Calculated properties

HSEsol gives the (100) surface of Nb₃WMo₂ (Cmmm) (thickness t = 6.8 Å) a computed bandgap energy of 0.00 eV.
DFT (r2SCAN) gives BaCu₂P₂ (P4/nmm) a D(E) averaged from about 0.4 eV below to about 0.4 eV above EF of 0.352 states/eV per atom.
sX-LDA predicts that Be3SeS2 (C2/m) has a computed bandgap energy of 3.94 eV.
DFT (PBEsol) predicts that a neutral Sc-on-Pt antisite in ScPtAl (Pnma) (24-atom cell, from the pure elements) has a ΔEf of 4.11 eV.
HISS predicts that the (11-20) surface of Ru₂Ni₂Cu₃ (R3m) (thickness t = 5.1 Å) (remark: doubtful: the cells may be in different spin or electronic states, so their differences needn't come from the stated change) has an E_vac − EF of 4.29 eV.
SevenNet-0 (machine-learned potential) predicts that TaAg2Pt2 (Cm) has an average volume per atom of 16.6 A^3/atom.
r²SCAN+D3(BJ)+SOC gives a tantalum-for-zirconium substitution (TaZr) in Y₅Zr₃N₈ (R-3m) (1 out of 6) a D(E) averaged from about 0.4 eV below to about 0.4 eV above EF of 0.223 states/eV per atom.
hybrid DFT (HSE06) predicts that Ta₅W₄Cu (P4/mmm) has a computed bandgap energy of 0.00 eV.
hybrid DFT (HSE06) predicts that KMg₄Bi₃ (P4/mmm) has a computed largest eigenvalue gap in the neighborhood of the Fermi level of 0.899 eV and a computed electronic gap between occupied and empty levels of 0.899 eV.
rSCAN predicts that Cs₄SrSn₃Se₉ (R3) has a computed largest eigenvalue gap in the neighborhood of the Fermi level of 2.069 eV and a computed electronic gap between occupied and empty levels of 2.069 eV.
optB88-vdW predicts that Ni12AgSn3 (P4/mmm) has a D(E) averaged from about 0.4 eV below to about 0.4 eV above EF of 1.096 states/eV per atom, a spin polarization around the Fermi energy of -19.49 % and a maximum local spin moment of 0.416 Bohr magnetons.
DFT (r2SCAN) predicts that the (110) surface of HfMnIr₂ (Fm-3m) (thickness t = 6.7 Å) has a D(E) averaged from about 0.2 eV below to about 0.2 eV above EF of 0.607 states/eV per atom, a spin polarization around the Fermi energy of 14.93 % and a maximum local spin moment of 4.287 Bohr magnetons.
hybrid DFT (HSE06) gives a lead-for-germanium substitution (PbGe) in zinc metagermanate (Pnma) (1 out of 8) a computed largest eigenvalue gap in the neighborhood of the Fermi level of 3.284 eV and a computed electronic gap between occupied and empty levels of 3.284 eV.
r²SCAN+SOC gives a niobium-for-scandium substitution (NbSc) in ScCu₅Sn₂ (P4/mmm) (1 out of 4) a D(E) averaged from about 0.4 eV below to about 0.4 eV above EF of 0.291 states/eV per atom.
PET-OMAD-S (machine-learned potential) gives a neutral lanthanum vacancy defect (VLa) (site 1 of 3) in La₅Pt₂Sn (Fmmm) (pure-element reservoirs, 32-atom supercell) a ΔEf of 1.05 eV.
DFT (r2SCAN) predicts that a neutral scandium vacancy defect (VSc) in Sc₃PtGa₅ (P-62m) (supercell size: 27 atoms) has an average nearest-neighbor outward relaxation at the defect site of -0.029 Å and a largest atomic shift in the host crystal of 0.081 Å.
HISS predicts that the (100) surface of ZrMoO₄ (Cmmm) (thickness t = 6.7 Å) has a maximum local spin moment of 1.175 Bohr magnetons.
GAM gives a freestanding sheet of tungsten telluride (P-6m2) (1 layer thick) a CBM depth below vacuum of 3.39 eV.
HSE12 predicts that the (001) surface of orthorhombic gadolinium manganite (thickness t = 10.6 Å) (remark: not the ground state) has an IP of 4.89 eV.
GAM predicts that Sc₄SnBi (Imma) has a D(E) averaged from about 0.4 eV below to about 0.4 eV above EF of 0.920 states/eV per atom.
MVS predicts that the (100) surface of Ta₂NbMo₈ (C2/m) (thickness t = 7.8 Å) has a D(E) averaged from about 0.2 eV below to about 0.2 eV above EF of 0.990 states/eV per atom.
vdW-DF3-opt2 predicts that neutral boron in an interstitial position (Bᵢ) in Zr₃RuZn₂ (P-3m1) (pure-element reservoirs, 36-atom supercell) (remark: doubtful: it includes the strain energy of another functional's geometry) has a ΔEf of -0.13 eV.
BLYP predicts that the (11-20) surface of Pt₃Pd₂Zn₄ (P-3m1) (thickness t = 8.5 Å) (remark: doubtful: it includes the strain energy of another functional's geometry) has a surface energy σ of 0.91 J/m².
hybrid DFT (HSE06) gives a neutral Ga-on-Au antisite (9-fold site) in Au8Ag3Ga2 (Cmmm) (26-atom cell, from the pure elements) (remark: doubtful: it includes the strain energy of another functional's geometry) a ΔEf of 0.10 eV.